First-principles data

DFT (r2SCAN) run on Ta-segregated Mo(001)/TiN(001) coincidence interface, one solute atom per 0.79 nm², matched at 8:9 surface cells, rotated by 45°, TiN strained by -0.7% and -0.7% (remark: not checked against measurements; an idealized interface, with no sites tried inside the TiN) finished: surface segregation energy E_seg^surf relative to substitution in bulk Mo, solute on the TiN fracture surface (negative if bound) = 4.74 eV
DFT (r2SCAN) run on Ag segregated at the Σ9 (114)[1-10] symmetric tilt grain boundary in bcc Mo, one solute atom per 0.84 nm² (remark: not checked against measurements) finished: ΔE_seg,FS from substitutional bulk Mo, minimum-energy site on either fracture surface, negative if bound = -2.61 eV
DFT (r2SCAN) run on silicon segregated at the Mo(110)∥Ti(0001) coincidence interface, one solute atom per 1.05 nm², matched at 15:14 surface cells, rotated by 0.4°, Ti strained by 1.4% and -0.6% (remark: not checked against measurements; an idealized interface, with no sites tried inside the Ti; the partner has distorted; the host has moments that may be an artifact) finished: surface segregation energy of the solute at the Ti fracture surface relative to a substitutional site in bulk Mo (negative = favorable) = 0.14 eV
DFT (r2SCAN) run on Nb at the coincidence interface of Mo(110) with bcc Ta(110), one solute atom per 0.63 nm², matched at 9:8 surface cells, rotated by 19.5°, Ta strained by 1.1% and 1.1% (remark: not checked against measurements; an idealized interface, with no sites tried inside the Ta; an atom of the conductor has entered the other material) finished: surface segregation energy of the solute at the Ta fracture surface relative to a substitutional site in bulk Mo (negative = favorable) = 1.41 eV
DFT (r2SCAN) run on Al at the coincidence interface of Mo(110) with Si-terminated 3C-SiC(111), one solute atom per 0.84 nm², matched at 6:5 surface cells, rotated by 19.5°, SiC strained by 2.3% and 0.2% (remark: not checked against measurements; an idealized interface, with no sites tried inside the SiC; includes a transfer of charge that parted faces wouldn't have) finished: surface segregation energy E_seg^surf relative to substitution in bulk Mo, solute on the SiC fracture surface (negative if bound) = -0.63 eV